{"formula": "rhombohedral tetraindium tritelluride(10-11) slab", "sg": "R-3m", "case": "film 7.4 angstroms in thickness", "xc": "DFT-r2SCAN", "remark": "doubtful", "electronic DOS in a window of about ±0.2 eV centered on the Fermi energy [states/eV per atom]": 0.247}